DFT results

monoclinic ZnAs2O4 [P21/c], self-localized electron; r2SCAN+rVV10; self-trapping energy E_ST 0.51 eV; energy level below the conduction band minimum 1.89 eV; lattice distortion energy 1.38 eV; migration barrier 0.17 eV
γ-Au5Zn8(100) [I-43m], half a layer of Au2Zn4 termination above Au and, on the other side, half a layer of Au2Zn4 termination above Au2Zn4; r2SCAN; averaged surface energy E_surf 0.93 J/m^2; directionally averaged mean tensile surface stress f 1.5 N/m
hexagonal Ca6Sn2Ge(10-10) [P-62m], half a layer of Ca2Ge termination above Ca; r2SCAN; outward displacement of the outermost Ge atoms relative to the slab centre -0.42 Å
monoclinic CuMn(PO4)2(10-1) [P21/m], 2 O termination above O; r2SCAN; outward displacement of the outermost O atoms relative to the slab centre -0.06 Å